formula, symmetry, system, functional, result
As2 Ba1 Hg2, I4/mmm, "+2.4% uniaxial strain along [110], other dimensions held", PBEsol, ⟨dNN⟩ 2.911 Å; minimum first-shell distance around Hg 2.896 Å; largest Hg–ligand distance in the first coordination shell 3.289 Å
CrB, Cmcm, "+1.6% biaxial strain in the (001) plane, other dimensions held", PBEsol, ⟨dNN⟩ 1.966 Å; minimum first-shell distance around Cr 2.156 Å; largest Cr–ligand distance in the first coordination shell 2.290 Å
NiO, -, sheet, PBE, ⟨dNN⟩ 1.919 Å; vertical distance between the top and bottom atoms 0.000 Å; a-axis length 2.714 Å; average nearest-neighbor distance at the 4-coordinate Ni site 1.919 Å
ordered ReSe0.5Te1.5, P3m1, on the lattice of W2SeTe3, rev-vdW-DF2, ⟨dNN⟩ 2.650 Å; average nearest-neighbor distance at the 6-coordinate Re site 2.667 Å
α-LaC2, -, "+1.6% uniaxial strain along [001], other dimensions held", PBEsol, ⟨dNN⟩ 1.755 Å; minimum first-shell distance around C 1.298 Å; largest C–ligand distance in the first coordination shell 1.298 Å
Al1 Ga1 N1 P1, P3m1, "-3% biaxial strain in the (10-10) plane, other dimensions held", PBEsol, ⟨dNN⟩ 1.994 Å; minimum first-shell distance around Al 1.854 Å; largest Al–ligand distance in the first coordination shell 1.854 Å
Cl5 In2 Na3, C2/m, on the lattice of Na3Ag2Cl5, PBE, ⟨dNN⟩ 2.708 Å; average nearest-neighbor distance at the 6-coordinate In site 3.026 Å
ordered Sc0.25Ga0.25Al0.5N, P-42m, "+1.6% biaxial strain in the (001) plane, other dimensions held", PBEsol, ⟨dNN⟩ 1.959 Å; minimum first-shell distance around N 1.934 Å; largest N–ligand distance in the first coordination shell 2.071 Å
Bi1 Ge2 Sc1 Se5, P3m1, "+2% biaxial strain in the (0001) plane, other dimensions held", rev-vdW-DF2, ⟨dNN⟩ 2.714 Å; minimum first-shell distance around Bi 2.840 Å; largest Bi–ligand distance in the first coordination shell 3.154 Å
C1 Si7, C2/m, "+2.25% biaxial strain in the (001) plane, other dimensions held", r2SCAN, ⟨dNN⟩ 2.170 Å; minimum first-shell distance around C 1.978 Å; largest C–ligand distance in the first coordination shell 2.166 Å
ordered ZnSn0.5Si0.5O3, R3, +2.25% shear strain between [0001] and [1-100], PBE, ⟨dNN⟩ 1.882 Å; minimum first-shell distance around Zn 1.987 Å; largest Zn–ligand distance in the first coordination shell 2.018 Å
ordered NaAl0.5Ga0.5SeTe, -, 2D sheet, PBEsol, ⟨dNN⟩ 2.615 Å; vertical distance between the top and bottom atoms 6.416 Å; a-axis length 3.858 Å; lattice parameter b 7.168 Å; average nearest-neighbor distance at the 4-coordinate Na site 3.104 Å
Ge1 Ni1 Pt1, I-4m2, "-2.25% biaxial strain in the (001) plane, other dimensions held", PBE, ⟨dNN⟩ 2.446 Å; minimum first-shell distance around Ge 2.446 Å; largest Ge–ligand distance in the first coordination shell 2.446 Å
GeSi7, R3m, on the lattice of PbSi7, r2SCAN, ⟨dNN⟩ 2.427 Å; average nearest-neighbor distance at the 4-coordinate Ge site 2.452 Å
GeZrO4, P-4m2, on the lattice of HfZrO4, PBEsol, ⟨dNN⟩ 1.999 Å; average nearest-neighbor distance at the 4-coordinate Ge site 1.979 Å
Al1 Co2 Cu1, Pmmm, on the lattice of Ta2CuAl, PBE, ⟨dNN⟩ 2.540 Å; average nearest-neighbor distance at the 12-coordinate Co site 2.833 Å
VSeTe, -, sheet, PBE, ⟨dNN⟩ 2.575 Å; vertical distance between the top and bottom atoms 3.534 Å; a-axis length 3.462 Å; lattice parameter b 6.002 Å; average nearest-neighbor distance at the 6-coordinate V site 2.614 Å
Hf3Co2Si3, Cmcm, "+2% biaxial strain in the (001) plane, other dimensions held", PBE, ⟨dNN⟩ 2.484 Å; minimum first-shell distance around Si 2.304 Å; largest Si–ligand distance in the first coordination shell 3.081 Å
Sn2HfZrO6, P4/mmm, on the lattice of Pb2HfZrO6, r2SCAN, ⟨dNN⟩ 2.240 Å; average nearest-neighbor distance at the 12-coordinate Sn site 2.932 Å
O1 Ti2 Zr1, Cmmm, +1.8% shear strain between [001] and [100], PBE, ⟨dNN⟩ 2.240 Å; minimum first-shell distance around Ti 2.085 Å; largest Ti–ligand distance in the first coordination shell 2.099 Å
Cd3 S2 Se1, C2, on the lattice of Hg3S2Se, PBE+D3(BJ), ⟨dNN⟩ 2.617 Å; average nearest-neighbor distance at the 2-coordinate Cd site 2.618 Å
Al1 Ga1 In4 P6, Cm, "+3% uniaxial strain along [100], other dimensions held", PBEsol, ⟨dNN⟩ 2.479 Å; minimum first-shell distance around P 2.411 Å; largest P–ligand distance in the first coordination shell 2.565 Å
CoNiSi4, P4/mmm, "+2% biaxial strain in the (001) plane, other dimensions held", PBEsol, ⟨dNN⟩ 2.333 Å; minimum first-shell distance around Co 2.328 Å; largest Co–ligand distance in the first coordination shell 2.328 Å
Ba2SmCu3O7, Pmmm, "-3% biaxial strain in the (001) plane, other dimensions held", PBEsol, ⟨dNN⟩ 2.027 Å; minimum first-shell distance around Sm 2.356 Å; largest Sm–ligand distance in the first coordination shell 2.373 Å